Calculated properties

At the r2SCAN+rVV10 level, BaY2Te4 (Pnma) shows a magnetization M of 0.00 Bohr magnetons per atom.

At the r2SCAN+U+rVV10 level, the (011) surface of VO[BO2F(OH)] (P212121) shows a surface energy σ of 0.42 J/m2.

According to r2SCAN+U+rVV10, Cu9O10 (P-1) has a ρ_calc of 6.12 g/cm³ and an E_compound − E_competing phases of 69 meV per atom.

At the HSE level, Si5O4N4 (Pmn2_1) shows a calculated min. direct gap of 6.31 eV.